Calculated properties

At the vdW-DF-C09 level, CaAg4P2 in Cmmm shows a minimum optical phonon frequency ω_min at the Γ point (imaginary modes negative) of 81.40 1/cm. According to r2SCAN, Ag2ZnHfTe4 in I-4 has a minimum optical phonon frequency ω_min at the Γ point (imaginary modes negative) of 29.23 1/cm. According to HSE06, InB3SbAs3 in Pm has a minimum optical phonon frequency ω_min at the Γ point (imaginary modes negative) of 34.92 1/cm. According to r2SCAN+rVV10, ZrSn3S3Se5 in P3m1 (lattice fixed to that of TiSn3S3Se5) has a minimum optical phonon frequency ω_min at the Γ point (imaginary modes negative) of 16.95 1/cm. According to r2SCAN, In5AlP3As3 in P3m1 has a minimum optical phonon frequency ω_min at the Γ point (imaginary modes negative) of 32.87 1/cm, a lattice thermal conductivity at room temperature, averaged over x, y and z of 23.55 W/mK, a lattice thermal conductivity perpendicular to the c axis at room temperature of 26.60 W/mK and a lattice thermal conductivity (κxx + κyy + κzz)/3 at room temperature with one isotope per element of 23.62 W/mK. At the PBEsol level, chalcopyrite MgSiP2 in I-42d (-1% uniaxial strain along [110]) shows a minimum optical phonon frequency ω_min at the Γ point (imaginary modes negative) of 112.8 1/cm. According to PET-OMat-S (machine-learned potential), Ti2SiGe in Cmmm has a minimum optical phonon frequency ω_min at the Γ point (imaginary modes negative) of -72.61 1/cm. According to rVV10, B2ClBr5 in Pm (at 4 GPa) has a minimum optical phonon frequency ω_min at the Γ point (imaginary modes negative) of 53.26 1/cm.